Simulation summary

Q: What does ωB97M-V//r2SCAN+rVV10 give for the reaction Ge2H6(g) + Cl* → GeH3* + GeH3Cl(g) (exchange with a surface group; the two bonds swap partners) at a surface Ge atom on Cl-covered Ge(001)-2×1 (2.56 nm² cell) (remark: not checked against measurements; a higher saddle may lie on the way; the saddle covers only a later part of the step)?
A: The activation barrier (from the adsorbed state) is 1.98 eV, the transition-state energy (relative to the separated reactants) is 1.70 eV and the overall barrier (largest rise from any state to a later one, desorption included) is 1.98 eV.

Q: What does rev-vdW-DF2 give for the reaction Ni(dmap)* + H* → Ni* + Hdmap* on Ni/Si-terminated NiSi(010) (axes b < a < c) (Hdmap: 1-dimethylamino-2-propanol, dmap: 1-dimethylamino-2-propoxide) (remark: this method puts whole depositions too far uphill)?
A: The reaction energy (each species adsorbed separately) is 1.52 eV.

Q: What does optB88-vdW on rev-vdW-DF2 geometries give for an ordered monolayer of the phosphonic acid C12H24F3O3P (R-PO(OH)2 → RPO3H* + H*, R = 12,12,12-trifluorododecyl, H* on a surface anion) on clean rutile SnO2 (110) surface (grafting density 2.33 molecules/nm², 1 per simulation cell) (remark: not checked against measurements; sensitive to the slab's thickness; protons moved, so the layer isn't quite the equation's product)?
A: The reaction energy per molecule (from the uncoated surface and the gas, negative if favourable) is -5.13 eV.

Task: estimate the HSE06+D3(BJ)//r2SCAN+rVV10 result for a single Sb adatom on bare β-Si3N4(0001) (remark: not checked against measurements; the surface is metastable, as it has a lower form).
Answer: adsorption energy from the free atom (negative if bound) -3.244 eV

Q: What does RPBE//r2SCAN+rVV10 give for the etch step *OH + *OH → *O + H2O(g) (H2O forming from OH and a neighbouring OH; once the site has reacted with 2 HBr) on bare IrO2(110) (1.20 nm² cell) (remark: not checked against measurements; the initial surface may have a lower form)?
A: The activation barrier is 2.34 eV and the reverse barrier (from the adsorbed products) is 0.97 eV.

Q: What does HISS give for a V_O–H complex near the Al2SiO5/GaN(0001) interface (0.8 Å from the Ga-face GaN (0001) interface (interface 1) into the amorphous Al2SiO5) (remark: one site in one model; not checked against measurements)?
A: The binding energy (positive if bound) relative to a free H atom (charge +1 before and after) is 3.59 eV and the binding energy (positive if bound) relative to a free H atom (Fermi level at the CBM of GaN) is 2.82 eV.

Task: estimate the r²SCAN result for InAs (indium arsenide) in F-43m (sheared along [11-2] on (111), cell otherwise free to relax).
Answer: true shear stress (at 1.4% shear strain) 0.31 GPa, true shear stress (at 3.5% shear strain) 0.74 GPa, true shear stress (at 7% shear strain) 1.39 GPa, true shear stress (at 10.5% shear strain) 1.95 GPa, true shear stress (at 14% shear strain) 2.42 GPa and true shear stress (at 17.5% shear strain) 2.80 GPa

Task: estimate the HSE result for a Ga dangling bond (backed by three N) with Si in place of the Ga near the interface of Si3N4 on the polar faces of GaN (0.6 Å into the GaN from interface 1, the Ga face, (0001), of GaN against Si3N4) (remark: one site in one model; a hybrid's energy for a metal is a doubtful reference; not checked against measurements).
Answer: passivation reaction energy (negative if exothermic) exchanging atoms with Si and α-Ga (Fermi level at mid-gap of GaN) -0.16 eV

Q: What does B3LYP-D4/C-PCM give for the reaction intermediate for aqueous-phase cleavage of Si-O in SiH(GeH3)2-OH by HF together with H3O⁺, as a cluster model of SiGe (3 further explicit waters, etchant at 1 mol/L, its parts already together, associative path; at this point: adduct)?
A: The Si-O distance (bond to the leaving group) is 2.450 Å, the Si-F distance (new bond) is 1.706 Å and the angle between the new bond and the bond to the leaving group is 177 degrees.

Q: What does transition-state theory with Eckart tunneling on ωB97M-V//ωB97X-D3(BJ) give for the gas-phase oxidative addition Rh(C2H4)(acac) + N2H4 → Rh(C2H4)(acac)(NH2)2 (acac: acetylacetonate) (remark: this method missed its lab check on rates; spin-contaminated; may be far slower at low pressure)?
A: The log10 of the rate constant in cm³ molecule⁻¹ s⁻¹ (100 °C, high-pressure limit) is -22.2, the log10 of the rate constant in cm³ molecule⁻¹ s⁻¹ (200 °C, high-pressure limit) is -20.7, the log10 of the rate constant in cm³ molecule⁻¹ s⁻¹ (300 °C, high-pressure limit) is -19.5 and the log10 of the rate constant in cm³ molecule⁻¹ s⁻¹ (400 °C, high-pressure limit) is -18.7.

Task: estimate the r2SCAN+rVV10 on r2SCAN geometries result for cleavage on the (111) plane of HfC in Fm-3m (cut between atomic planes 1.34 Å apart, with Hf outermost on one side and C on the other) (remark: not checked against measurements; r2SCAN probably overstates the clean faces' magnetism).
Answer: rigid work of separation (both faces together, unrelaxed) 12.04 J/m² and peak traction (in rigid separation, estimated at r2SCAN's peak opening) 75.6 GPa

Q: What does r²SCAN give for an In atom (bonded to 4 O; to 5 O without the defect; 3.33 Å from the defect) at interstitial H (charge -1; as a hydroxyl; nearest metals In at 2.5 Å, In at 2.7 Å, In at 2.8 Å, In at 3.2 Å and In at 3.3 Å) in amorphous mixed oxide of indium, gallium and zinc in the atomic proportions 4:1:1 (remark: such values missed their lab check, which had only other elements; a learned potential made the glass; metals trap two of the electrons, and in HSE06 such forms are almost never as stable as charge +1; includes a lasting rearrangement of the glass)?
A: The quadrupole coupling C_Q of ¹¹⁵In is -256 MHz and the field-gradient asymmetry η is 0.50.

Task: estimate the r2SCAN ΔSCF on r2SCAN+rVV10 geometries result for a C atom (in C2H5Zn; bonded to 2 H, C and Zn) of the adsorbed product of the step ZnEt2 → ZnEt* + Et* on clean (10-10) surface of AlN (surface concentration Γ = 1.08 nm⁻²) (remark: its lab check passed, but had no case like this; the product may have lower forms).
Answer: core-level C 1s binding energy (from the vacuum level of the adsorbate-free surface, calibrated to one measured line) 289.21 eV

Task: estimate the DD-r2SCAN result for Nb on Mg's site in MgO in Fm-3m (net spin 0 μB at charge +3 and 1 μB at charge +2).
Answer: mass-weighted displacement ΔQ between the charge states (+3/+2) 1.13 amu^½ Å and largest displacement of an atom between the charge states (+3/+2) 0.11 Å

Q: What does HSE give for a rhodium-on-aluminum substitution (RhAl) in luzonite Ga3AlAs4 (alloy with an ordered atomic arrangement)?
A: The distance from the Rh atom to its nearest neighbour, As (charge +2) is 2.37 Å, the displacement of the Rh atom from the lattice site (charge +2) is 0.02 Å, the distance from the Rh atom to its nearest neighbour, As (charge +1) is 2.38 Å, the displacement of the Rh atom from the lattice site (charge +1) is 0.10 Å, the distance from the Rh atom to its nearest neighbour, As (charge 0) is 2.37 Å and the displacement of the Rh atom from the lattice site (charge 0) is 0.30 Å.

Task: estimate the RPBE result for diffusion of the interstitial N along the coincidence interface of C54 TiSi2(001) with bcc Ta(110) (matched at 6:15 surface cells, rotated by 10.7°, Ta strained by 1.6% and 0.2%, with a the shortest axis and c the longest) (remark: the same calculation in r2SCAN missed its lab check; an idealized interface; the defect probably lies lower away from the interface).
Answer: segregation energy from the same defect in bulk TiSi2 (negative if bound) -3.11 eV